Simulation summary

| compound | symmetry | functional | ΔE_g (smallest vertical gap minus band gap, HSE06 with SOC) [eV] | HSE06 band gap reduction due to spin-orbit coupling [eV] |
|---|---|---|---|---|
| ZnSc2Se4 | Fd-3m | HSE06 with spin-orbit coupling | 0.00 | 0.16 |